Calculated properties

DLPNO-CCSD(T)/CBS//B3LYP-D4 plus ωB97M-V/SMD solvation gives cleavage of the Si–C bond in Si(CH$_3$)(OH)$_2$-CH$_3$, a molecular model of low-k organosilicate glass, by the HF$_2$⁻ ion in water (with 3 extra explicit water molecules and 1 M etchant, via an associative route) (remark: this method missed its lab check) a complexation free energy at 25 °C (reactant complex minus separated reactants) of 18.4 kJ mol⁻¹, a ΔG of TS1 for Si-F bond formation at 25 °C with respect to the separate reactants of 67.1 kJ mol⁻¹, a Gibbs free energy of the intermediate (adduct) relative to the separated reactants at 25 °C of 63.8 kJ mol⁻¹, a Gibbs free energy change ΔG on going from the separated reactants to the second TS (Si–C scission and hydrogen transfer) at 25 °C of 156.1 kJ mol⁻¹ and a G(product complex) − G(separated reactants) at 25 °C of -91.4 kJ mol⁻¹.

r2SCAN-D4/SMD//B3LYP-D4 gives the wet-etch step in which aqueous OH⁻ breaks the Al-N bond of the AlN cluster model AlCl2(H2O)-NHAl(OH)2(H2O) (1 M etchant, +3 explicit H2O, hydrolytic cleavage) (remark: this method missed its lab check; includes the metal's uptake of water; the metal may hold too few waters; forms with a further bridge, which can be much lower, were left out) a complexation free energy at 25 °C (reactant complex minus separated reactants) of -59.1 kJ mol⁻¹, a ΔG(separated reactants → TS) at 25 °C for Al–N rupture of -21.9 kJ mol⁻¹ and a G(product complex) − G(separated reactants) at 25 °C of -111.3 kJ mol⁻¹.

LC-ωPBE-D3(BJ)/SMD//B3LYP-D4 gives the aqueous cleavage of the In-P bond of In(OH)2(H2O)-PH2 (a cluster model of InP) by HCl (3 further explicit waters, etchant at 1 mol/L, its parts already together, a path on which the metal first binds the new group) (remark: this method missed its lab check; includes the metal's uptake of water; the metal may hold too few waters) a complexation free energy at 25 °C (reactant complex minus separated reactants) of -49.4 kJ mol⁻¹ and a Gibbs energy at 25 °C of transition state 1 (In–Cl formation with In–O scission) with respect to the infinitely separated reactants of -32.9 kJ mol⁻¹.

ωB97M-V/SMD//B3LYP-D4 predicts that Si–O bond cleavage in Si(OSiH$_3$)(OH)$_2$-OH (a cluster model of SiO$_2$) by H$_2$PO$_4$⁻ in aqueous solution (with 3 extra explicit water molecules and 1 M etchant, via an associative route) (remark: this method missed its lab check) has a complexation free energy at 25 °C (reactant complex minus separated reactants) of 7.3 kJ mol⁻¹, a ΔG of TS1 for Si-O bond formation at 25 °C with respect to the separate reactants of 38.5 kJ mol⁻¹, a G(first intermediate, adduct) − G(separated reactants) at 25 °C of 32.9 kJ mol⁻¹, a Gibbs free energy change from the isolated reactants to the second transition state (hydrogen transfer) at 25 °C of 47.0 kJ mol⁻¹, a second-intermediate free energy referenced to the free reactants (adduct, 25 °C) of 42.8 kJ mol⁻¹ and a ΔG(TS3, Si–O cleavage) vs. separated reactants at 25 °C of 46.5 kJ mol⁻¹.

ωB97M-V/C-PCM//B3LYP-D4 gives the scission by aqueous OH⁻ of the Hf–N bond in a HfF$_3$-NHHf(OH)$_3$ cluster modeling the oxidized surface of hafnium nitride (3 extra explicit H2O, [etchant] = 1 M, hydrolysis pathway) (remark: this method missed its lab check; includes the metal's uptake of water; the metal may hold too few waters; forms with a further bridge, which can be much lower, were left out) a complexation free energy at 25 °C (reactant complex minus separated reactants) of -330.7 kJ mol⁻¹, a ΔG(separated reactants → TS) at 25 °C for Hf–N rupture of -228.8 kJ mol⁻¹ and a G(product complex) − G(separated reactants) at 25 °C of -327.5 kJ mol⁻¹.

ωB97M-V/SMD//B3LYP-D4 gives the aqueous cleavage of the Ti-N bond of Ti(NH2)3-NHTi(NH2)3 (a cluster model of a nitrogen-rich nitride of Ti) by HO2⁻ (keeping its O-O bond) (3 additional explicit water molecules, 1 M etchant, pathway in which the metal first binds the incoming group) (remark: this method missed its lab check; includes the metal's uptake of water; the metal may hold too few waters; forms with a further bridge, which can be much lower, were left out) a complexation free energy at 25 °C (reactant complex minus separated reactants) of -289.0 kJ mol⁻¹, a Gibbs free energy difference ΔG at 25 °C of transition state 1 (Ti-O formation accompanied by H transfer) with respect to the sum of the isolated reactants of -288.2 kJ mol⁻¹, a Gibbs free energy at 25 °C of intermediate Int1 (after the metal binds a new ligand other than water, before bond cleavage) referenced to the infinitely separated reactants of -302.0 kJ mol⁻¹, a Gibbs free energy of the second intermediate (bond intact, new non-water ligand on the metal) relative to the separated reactants at 25 °C of -337.4 kJ mol⁻¹, a Gibbs energy ΔG of transition state 3 (hydrogen transfer step) with respect to infinitely separated reactants at 25 °C of -326.9 kJ mol⁻¹ and a free-energy change from the separated reactants to the third intermediate at 25 °C (scissile bond intact, incoming non-water group coordinated to the metal) of -344.4 kJ mol⁻¹.

r2SCAN-D4/SMD//B3LYP-D4 predicts that the aqueous cleavage of the Si-O bond of Si(OH)3-OB(OH)3⁻ (a cluster model of borosilicate glass) by HF with HCl (microsolvated by 3 additional H2O, c(preassociated etchant) = 1 mol/L, associative path) (remark: this method missed its lab check) has a complexation free energy at 25 °C (reactant complex minus separated reactants) of -34.1 kJ mol⁻¹, a ΔG of TS1 for Si-F bond formation at 25 °C with respect to the separate reactants of 10.9 kJ mol⁻¹, a G(first intermediate, adduct) − G(separated reactants) at 25 °C of -8.6 kJ mol⁻¹, a second-intermediate free energy referenced to the free reactants (adduct, 25 °C) of -19.5 kJ mol⁻¹, a Gibbs energy ΔG of transition state 3 (hydrogen transfer step) with respect to infinitely separated reactants at 25 °C of 0.1 kJ mol⁻¹ and a relative Gibbs energy of intermediate 3 (adduct, 25 °C, separated reactants = 0) of -10.7 kJ mol⁻¹.

LC-ωPBE-D3(BJ)/SMD//B3LYP-D4 predicts that the aqueous cleavage of the Si-N bond of Si(NH2)2(OH)-NHSiH3 (a cluster model of silicon nitride) by H3PO4 (1 further explicit water, etchant at 1 mol/L, associative path) (remark: this method missed its lab check) has a complexation free energy at 25 °C (reactant complex minus separated reactants) of -26.4 kJ mol⁻¹, a G(first intermediate, adduct) − G(separated reactants) at 25 °C of -72.9 kJ mol⁻¹, a ΔG(TS2, 2 H transfers) vs. separated reactants at 25 °C of -39.1 kJ mol⁻¹, a second-intermediate free energy referenced to the free reactants (adduct, 25 °C) of -50.7 kJ mol⁻¹, a Gibbs energy ΔG of transition state 3 (hydrogen transfer step) with respect to infinitely separated reactants at 25 °C of -36.3 kJ mol⁻¹ and a relative Gibbs energy of intermediate 3 (adduct, 25 °C, separated reactants = 0) of -55.0 kJ mol⁻¹.

ωB97M-V/SMD//B3LYP-D4 predicts that the aqueous cleavage of the Si-N bond of Si(CH3)2(NH2)-NHSiH3 (a cluster model of SiCN) by water (helped by NH3) (3 further explicit waters, etchant at 1 mol/L, associative path) (remark: this method missed its lab check) has a complexation free energy at 25 °C (reactant complex minus separated reactants) of 21.1 kJ mol⁻¹, a Gibbs free energy difference ΔG at 25 °C of transition state 1 (Si-O formation accompanied by H transfer) with respect to the sum of the isolated reactants of 88.0 kJ mol⁻¹, a Gibbs free energy of the intermediate (adduct) relative to the separated reactants at 25 °C of 14.0 kJ mol⁻¹, a G(TS2) − ΣG(isolated reactants) for Si–N bond breaking with 2 H transfers at 25 °C of 62.3 kJ mol⁻¹ and a G(product complex) − G(separated reactants) at 25 °C of -7.0 kJ mol⁻¹.

PBE0-D3(BJ)/SMD//B3LYP-D4 gives B–O bond cleavage in B(OH)$_2$-OSi(OH)$_3$ (a borosilicate glass cluster model) by H$_3$PO$_4$ in aqueous solution (microsolvated with 1 extra H2O, 1 mol·L⁻¹ etchant, associative (via adduct)) (remark: this method missed its lab check) a complexation free energy at 25 °C (reactant complex minus separated reactants) of -0.2 kJ mol⁻¹, a ΔG of TS1 for B-O bond formation at 25 °C with respect to the separate reactants of 37.9 kJ mol⁻¹, a Gibbs free energy of the intermediate (adduct) relative to the separated reactants at 25 °C of 32.1 kJ mol⁻¹, a free energy of the second transition state (B–O bond breaking and hydrogen transfer) with respect to the isolated reactants at 25 °C of 43.6 kJ mol⁻¹ and a G(product complex) − G(separated reactants) at 25 °C of 14.2 kJ mol⁻¹.

LC-ωPBE-D3(BJ)/SMD//B3LYP-D4 predicts that aqueous-phase oxidation of the Ge-Ge bond of GeH(GeH$_3$)$_2$-GeH$_3$ (Ge cluster model) by H$_2$O$_2$ + HCl (3 extra waters included explicitly, relative to the preassociated etchant at 1 M, single-step oxidation path) (remark: this method missed its lab check) has a complexation free energy at 25 °C (reactant complex minus separated reactants) of 25.9 kJ mol⁻¹, an activation Gibbs energy ΔG‡ with respect to separated reactants, 2 Ge–O bonds forming as Ge–Ge and O–O bonds break, with H transfer, 25 °C of 179.0 kJ mol⁻¹ and a G(product complex) − G(separated reactants) at 25 °C of -337.2 kJ mol⁻¹.

r2SCAN-D4/SMD//B3LYP-D4 gives the aqueous oxidation of the Si-B bond of SiH2(OH)-BH3⁻ (a cluster model of boron-doped silicon) by H2O2 with HCl (3 extra waters included explicitly, relative to the preassociated etchant at 1 M, single-step oxidation path) (remark: this method missed its lab check) a complexation free energy at 25 °C (reactant complex minus separated reactants) of -1.7 kJ mol⁻¹, a relative Gibbs energy of the TS referenced to separated reactants (Si-O forms, B-O forms, Si-B breaks, O-O breaks, H transfers, 25 °C) of 58.1 kJ mol⁻¹ and a G(product complex) − G(separated reactants) at 25 °C of -490.2 kJ mol⁻¹.

ωB97M-V/C-PCM//B3LYP-D4 gives Ge–Si bond cleavage in GeH$_2$(SiH$_3$)-SiH$_3$ (a cluster model of SiGe) by HF$_2$⁻ in aqueous solution (1 explicit waters beyond the reactants, c(etchant) = 1 mol/L, direct, no adduct) (remark: this method missed its lab check; with so few waters the separated reactants lie too high, so the etchant seems too reactive) a complexation free energy at 25 °C (reactant complex minus separated reactants) of 38.0 kJ mol⁻¹, a Gibbs energy of the transition state relative to the separated reactants (Si-F forms, Ge-F forms, Ge-Si breaks and H transfer, 25 °C) of 159.7 kJ/mol and a G(product complex) − G(separated reactants) at 25 °C of 24.2 kJ mol⁻¹.

ωB97M-V/C-PCM//B3LYP-D4 gives the acid hydrolysis of the Si–C bond in SiF$_3$-CH$_2$CH$_2$SiH$_3$ (a cluster model of SiC or SiCO) by H$_3$O⁺ in aqueous solution (with 3 extra explicit water molecules and 1 M etchant, via an associative route) (remark: this method missed its lab check; probably too high, as the hydronium must stay beside the bond) a complexation free energy at 25 °C (reactant complex minus separated reactants) of 44.7 kJ mol⁻¹, a Gibbs free energy of the intermediate (adduct) relative to the separated reactants at 25 °C of 85.3 kJ mol⁻¹, a Gibbs energy of the second transition state relative to the separated reactants (Si-O forms, Si-C breaks and 2 H transfers, 25 °C) of 197.1 kJ/mol and a G(product complex) − G(separated reactants) at 25 °C of -22.5 kJ mol⁻¹.

PBE0-D3(BJ)/SMD//B3LYP-D4 predicts that the aqueous cleavage of the Zn-O bond of Zn(OH)(H2O)2-OGa(OH)2(H2O) (a cluster model of an oxide of In, Ga, Zn or Sn, such as IGZO or ITO) by HF (3 further explicit waters, etchant at 1 mol/L, a path on which the metal first binds the new group) (remark: this method missed its lab check; includes the metal's uptake of water; the metal may hold too few waters; forms with a further bridge, which can be much lower, were left out) has a complexation free energy at 25 °C (reactant complex minus separated reactants) of -33.6 kJ mol⁻¹, a ΔG(INT) relative to isolated reactants (bond unbroken, new metal-bound group other than H₂O, T = 25 °C) of -27.8 kJ mol⁻¹, a relative free energy of TS2 at 25 °C (Zn-O cleavage, separated reactants taken as zero) of -1.3 kJ mol⁻¹ and a G(product complex) − G(separated reactants) at 25 °C of -22.3 kJ mol⁻¹.

LC-ωPBE-D3(BJ)/SMD//B3LYP-D4 gives the aqueous cleavage of the In-O bond of In(OH)2(H2O)-OSn(OH)3 (a cluster model of an oxide of In, Ga, Zn or Sn, such as IGZO or ITO) by oxalic acid (3 additional explicit water molecules, 1 M etchant, pathway in which the metal first binds the incoming group) (remark: this method missed its lab check; includes the metal's uptake of water; the metal may hold too few waters; forms with a further bridge, which can be much lower, were left out) a complexation free energy at 25 °C (reactant complex minus separated reactants) of -58.2 kJ mol⁻¹, a ΔG of TS1 for In-O bond formation at 25 °C with respect to the separate reactants of -25.4 kJ mol⁻¹, a Gibbs free energy at 25 °C of intermediate Int1 (after the metal binds a new ligand other than water, before bond cleavage) referenced to the infinitely separated reactants of -122.6 kJ mol⁻¹, a Gibbs free energy of the second intermediate (bond intact, new non-water ligand on the metal) relative to the separated reactants at 25 °C of -155.3 kJ mol⁻¹ and a G(product complex) − G(separated reactants) at 25 °C of -48.9 kJ mol⁻¹.